Formula & System & Theory & Remark & ΔE of reaction with adsorbates at infinite separation [eV] \\
\hline
CH2NH2* → CH2NH* + H* on Ru(10-15) & - & optB88-vdW//rev-vdW-DF2 & not checked against measurements & -0.26 \\
CHC(O)CHC(C)O* + O* → CC(O)CHC(C)O* + OH* on Mo(111) & - & optB88-vdW//rev-vdW-DF2 & not checked against measurements & 0.79 \\
RhCl(CO)* → RhCl* + CO* on Rh(111) precovered with 6.0 N atoms/nm² & surface cell area 1.01 nm² & r2SCAN+rVV10//rev-vdW-DF2 & this method puts whole depositions too far uphill; the layer has a lower arrangement that the search missed; the slab's lower magnetic state isn't used & -0.10 \\
the reaction CH3O* → CH3* + O* on Al/Rh-terminated RhAl(110) & - & rev-vdW-DF2 & not checked against measurements & -0.29 \\
CHCHCHCC* → CHCHCH* + C2* on Ni-terminated δ-Ni2Si(100) (lattice parameters b < a < c) & - & rev-vdW-DF2 & not checked against measurements & 0.35 \\
the reaction SiHI3* → SiI3* + H* on Si-terminated NiSi2(111) & - & r2SCAN+rVV10//rev-vdW-DF2 & not checked against measurements & -1.13 \\
the reaction CH3N(C)CH* → CH3NC* + CH* on W(110) & - & rev-vdW-DF2 & not checked against measurements & -1.41 \\
dissociation of adsorbed NiO into adsorbed Ni and O on Ni(111) & - & rev-vdW-DF2 & this method puts whole depositions too far uphill & -0.15 \\